Simulation summary

Formula & Symmetry & System & Method & Remark & Result \\
\hline
hexagonal In$_{2}$TaNbN$_{4}$ & #187 & C incorporated on the N sublattice (C$_\text{N}$) (next to 3 In and 3 Nb), with 25% carbon & r2SCAN & - & lattice constant a 3.136 angstrom; c 11.10 angstrom; average distance from the impurity site to the 6 nearest atoms 2.251 angstrom; atomic volume change ΔΩ/Ω$_{0}$ 2.339 % \\
cubic FeIr$_{3}$ & #221 & Sn incorporated on the Ir sublattice (Sn$_\text{Ir}$), site fraction 1/24 & r2SCAN+rVV10 & doubtful: it includes the strain energy of another functional's geometry & substitutional energy 0.27 eV \\
orthorhombic YbNiC$_{2}$ & #38 & - & PBEsol & - & volume 11.6 Å^3/atom \\
monoclinic Zr$_{3}$Ga$_{7}$ (100) & #12 & film thickness 15.0 Å & r2SCAN & - & DOS within ~0.2 eV of E$_{F}$ 0.380 states/eV per atom \\